Calculated properties

Calculations on SrNiSn (P4/nmm) with r²SCAN yield a density of states at the Fermi level with spin-orbit coupling of 0.84 per eV per atom.

Calculations on AlNi$_{15}$Hf$_{4}$ (P4/mmm, #123) with r²SCAN yield a density of states at the Fermi level with spin-orbit coupling of 0.23 per eV per atom and a cohesive energy including spin-orbit coupling of 5.28 eV atom⁻¹.

Calculations on Pt$_{2}$Sr$_{3}$Ge$_{4}$ (C2/m, #12) with r²SCAN yield a density of states at the Fermi level with spin-orbit coupling of 0.31 per eV per atom.

Calculations on PtMo$_{3}$N (Pm$\bar{3}$m, #221) with r²SCAN yield a density of states at the Fermi level with spin-orbit coupling of 0.74 per eV per atom.

With r²SCAN, we obtain for Ag$_{6}$PtPd$_{2}$ (C2/m, #12) a density of states at the Fermi level with spin-orbit coupling of 0.26 per eV per atom.

With r²SCAN, we obtain for Zn$_{3}$Au$_{5}$ (Immm, #71) a density of states at the Fermi level with spin-orbit coupling of 0.28 per eV per atom.

Calculations on ScHf2Al3 (Imma) with r²SCAN yield a density of states at the Fermi level with spin-orbit coupling of 0.69 per eV per atom and a cohesive energy including spin-orbit coupling of 4.88 eV atom⁻¹.

Calculations on Hf2TiPd2Al5 (P4/mbm) with r²SCAN yield a density of states at the Fermi level with spin-orbit coupling of 0.45 per eV per atom.